Computed values

Li2CO3 in #44 was studied in r²SCAN+rVV10, where its density equals 2.13 g cm⁻³ and its energy of cohesion equals 5.29 eV/atom. In the lab, Li2CO3 (C2/c) shows a density of 2.11 g/cm³ (273 K). BaGeOS2 in #19 was studied in hybrid DFT (HSE06), where its calculated band gap equals 4.41 eV. As measured, BaGeOS2 (orthorhombic) has a band gap of 4.1 eV.